According to r2SCAN on HSE06 geometries, O on N's site next to Y on Al's site in wurtzite AlN [P63mc] (charge 0, spin 1/2, about C1 symmetry, nucleus: Al with 3 N at 1.90 to 1.92 Å and 1 O at 2.01 Å, with the most spin) (remark: this charge is never the stable one) has a ²⁷Al quadrupolar coupling constant of 9.48 MHz and a site spin magnetisation (Voronoi-cell integration) of 0.247 electrons.